Calculated properties

Measurements on Ga5Y3O12 (Ia-3d) find a bulk modulus of 175 GPa (garnet, single crystal, from measured elastic constants, Brillouin scattering). When yttrium gallium garnet (Ga<sub>5</sub>Y<sub>3</sub>O<sub>12</sub>) is calculated with revPBE, the K<sub>0</sub> is 144 GPa.